hydrolytic cleavage of the germanium–oxygen bond of the GeO₂ model compound Ge(OH)F₂-OGe(OH)₃ by H₃O⁺ in aqueous acid, 3 further explicit waters, etchant at 1 mol/L, an alternative to the lowest path found, associative path; LC-ωPBE-D3(BJ)/SMD//B3LYP-D4 (remark: this method missed its lab check; probably too high, as the hydronium must stay beside the bond); Gibbs free energy barrier at 25 °C (largest rise from the reactants or any preceding minimum) 62.2 kJ mol⁻¹
aqueous Si-N scission with F⁻ as the etching species (Si(NH₂)₃-NHBH₂ cluster for SiBN), 3 further explicit waters, etchant at 1 mol/L, associative path; DLPNO-CCSD(T)/CBS//B3LYP-D4 plus ωB97M-V/SMD solvation (remark: this method missed its lab check; ωB97M-V's Si-N barriers are far below those from measured etch rates); Gibbs free energy barrier at 25 °C (largest rise from the reactants or any preceding minimum) 119.8 kJ mol⁻¹; lg(k/s⁻¹) per bond from Eyring theory at 25 °C and c(etchant) = 1 mol/L -8.2
aqueous cleavage of the Si-O bond of Si(OH)-O at a corner of the cube Si8O12, whose other corners bear H (a cluster model of SiO2) by H3PO4, 3 further explicit waters, etchant at 1 mol/L, associative path; ωB97M-V/C-PCM//B3LYP-D4 (remark: this method missed its lab check); Gibbs free energy barrier at 25 °C (largest rise from the reactants or any preceding minimum) 83.8 kJ mol⁻¹; lg(k/s⁻¹) per bond from Eyring theory at 25 °C and c(etchant) = 1 mol/L -1.9
In–O bond cleavage in In(OH)F(H₂O)-OIn(OH)₂(H₂O) (a cluster model of In₂O₃) by H₂O₂ in aqueous solution with the reagent's O–O bond left intact, 3 further explicit waters, etchant at 1 mol/L, a path on which the metal first binds the new group; LC-ωPBE-D3(BJ)/SMD//B3LYP-D4 (remark: this method missed its lab check; the metal has fewer neighbors than in many solids, so may react far more easily than its film; the metal may hold too few waters; ωB97M-V's barriers on metals are below measured ones; forms with a further bridge, which can be much lower, were left out); Gibbs free energy barrier at 25 °C (largest rise from the reactants or any preceding minimum) 51.9 kJ mol⁻¹; lg(k/s⁻¹) per bond from Eyring theory at 25 °C and c(etchant) = 1 mol/L 3.7